r2SCAN+rVV10 run on AlN(10-10), with one NH2 on each top Al and one H on each top N, band of the antisymmetric N-C stretch of CH3 bonded to N (the higher in wavenumber of 2 such; 2 modes per cell) at the reacting site after the step N-H* + Hf(NMe2)4 → N-Hf(NMe2)3* + HNMe2, 0.9 nm² cell (remark: noisy force constants; the product may have lower forms) finished: Cartesian spring constant between the bonded atoms along the internuclear axis = 20.4 eV/Å²